DFT results

compound  space group  theory  result
La₃PtAg  P1̄, no. 2  r²SCAN  orbital-resolved DOS at E_F for La 5d (eV⁻¹ per La atom) 1.05; orbital-resolved DOS at E_F for La 4f (eV⁻¹ per La atom) 0.12; orbital-resolved DOS at E_F for Pt 5d (eV⁻¹ per Pt atom) 0.14; orbital-resolved DOS at E_F for Ag 4d (eV⁻¹ per Ag atom) 0.057
Ni24Pt5  I-43m  r²SCAN  orbital-resolved DOS at E_F for Ni 3d (eV⁻¹ per Ni atom) 1.25; orbital-resolved DOS at E_F for Pt 5d (eV⁻¹ per Pt atom) 0.44
Sc2WRh5B2  P4/mbm  r²SCAN  orbital-resolved DOS at E_F for Sc 3d (eV⁻¹ per Sc atom) 0.26; orbital-resolved DOS at E_F for W 5d (eV⁻¹ per W atom) 1.52; orbital-resolved DOS at E_F for Rh 4d (eV⁻¹ per Rh atom) 0.59; orbital-resolved DOS at E_F for B 2p (eV⁻¹ per B atom) 0.20
CaMgAu  I4/mmm  r²SCAN  orbital-resolved DOS at E_F for Ca 3d (eV⁻¹ per Ca atom) 0.46; orbital-resolved DOS at E_F for Au 5d (eV⁻¹ per Au atom) 0.033
PdCu₃Au₂  Cmmm, no. 65  r²SCAN  orbital-resolved DOS at E_F for Pd 4d (eV⁻¹ per Pd atom) 0.19; orbital-resolved DOS at E_F for Cu 3d (eV⁻¹ per Cu atom) 0.10; orbital-resolved DOS at E_F for Au 5d (eV⁻¹ per Au atom) 0.064
ZrWMo  Imma, no. 74  r²SCAN  orbital-resolved DOS at E_F for Zr 4d (eV⁻¹ per Zr atom) 0.42; orbital-resolved DOS at E_F for W 5d (eV⁻¹ per W atom) 0.37; orbital-resolved DOS at E_F for Mo 4d (eV⁻¹ per Mo atom) 0.38
SrCaZnIn  F4̄3m, no. 216  r²SCAN  orbital-resolved DOS at E_F for Sr 4d (eV⁻¹ per Sr atom) 0.52; orbital-resolved DOS at E_F for Ca 3d (eV⁻¹ per Ca atom) 0.41; orbital-resolved DOS at E_F for Zn 3d (eV⁻¹ per Zn atom) 0.007; orbital-resolved DOS at E_F for In 5s (eV⁻¹ per In atom) 0.022; orbital-resolved DOS at E_F for In 5p (eV⁻¹ per In atom) 1.01
Fe₇Zn  I4/mmm, no. 139  r²SCAN  orbital-resolved DOS at E_F for Fe 3d (eV⁻¹ per Fe atom) 0.61; orbital-resolved DOS at E_F for Zn 3d (eV⁻¹ per Zn atom) 0.022